First-principles data

* ZrHf3O8 [I-42m, No. 121], V_O^0 center (4-fold site), 24 atoms per supercell, pure elements as reference: GGA-PBE (remark: doubtful: it includes the strain energy of another functional's geometry) defect formation energy 5.91 eV